DFT results

- IrAu3 (Pm-3m): MS2 density of states within about 0.2 eV of the Fermi level 0.750 states/eV per atom, mean Fermi velocity 3.725 10⁵ m/s
- SrPtSb (P63/mmc): OFR2 density of states within about 0.2 eV of the Fermi level 0.806 states/eV per atom